Simulation summary

- Li6Ag4Cd2In7AsSe4S16 [I-4]: r2SCAN+rVV10 net magnetization 0.00 μ_B/atom
- Ir5Al4Si [R-3m]: r²SCAN (remark: the magnetic order is undecided) net magnetization 0.11 μ_B/atom
- SrI2 [P42/mnm]: HSE net magnetization 0.00 μ_B/atom
- Cu5Sn4 [C2/m]: r²SCAN net magnetization 0.00 μ_B/atom
- MnCo3Si6 [P-3m1]: r²SCAN net magnetization 0.00 μ_B/atom
- Sr7Ag24CuF48 [Cmm2]: r²SCAN (remark: the magnetic order is undecided) net magnetization 0.09 μ_B/atom
- ScZr5N6 [C2/m]: r²SCAN net magnetization 0.00 μ_B/atom
- Ca4MgSn5F30 [P-1]: rev-vdW-DF2 net magnetization 0.00 μ_B/atom